At the LAK on r2SCAN geometries level, cubic BN (F-43m) with Ge on 6.25% of the N sites (5.3×10²¹ cm⁻³) (periodic array of neutral dopants, at the undoped r2SCAN lattice, site symmetry -43m, no spin-orbit coupling) (remark: not checked against measurements; another form is close in energy, and other methods may prefer it; its carriers are neither clearly free nor bound; the valence band edge is ill-defined) shows a ΔE on doping, lowest split VBM level (majority spin) of -0.784 eV, a majority-spin spectral weight of the lowest VBM sublevel of 59 %, a doping-induced shift of the second-lowest level of the split valence band edge (majority spin) of 2.083 eV and a spectral weight of the second-lowest-energy component of the split valence band maximum in the majority-spin channel of 34 %.
At the TASK on r2SCAN geometries level, silicon-doped Zn$_{2}$SnO$_{4}$ (P$_{4122}$) (Si on 3.12% of Zn sites, 7.7 × 10²⁰ Si atoms per cm³) (dopants: neutral and periodic, site neighbors: 4 O, lattice: undoped r2SCAN, site symmetry: 2, SOC: off) (remark: not checked against measurements; another form is close in energy, and other methods may prefer it) shows an energy shift upon doping of the lowest component of the split valence band maximum of -0.094 eV, a spectral weight w of the lowest-lying state split from the VB edge of 36 %, a doping-induced shift of the second-lowest sublevel of the split valence band edge of 0.024 eV and a spectral weight w of the second-lowest-lying state split from the VB edge of 54 %.